DFT results

| formula | case | functional | remark | b(⁹¹Zr) (axial hf coupling, A∥ = a + 2b) [MHz] |
|---|---|---|---|---|
| monoclinic ZrO2 | (V_O + V_O) complex, charge -1, spin 1/2, on the O site with 4 Zr at a mean 2.21 Å and the O site with 4 Zr at a mean 2.21 Å, about Ci symmetry, nucleus: Zr with 6 O at 2.05 to 2.29 Å, 3.36 Å from the atom with the most spin, mean of 2 alike | hybrid DFT (HSE06) | hardly checked against measurements for such a metal; the orbital term is left out, and may be large; the isotropic part lacks core polarization | -3.22 |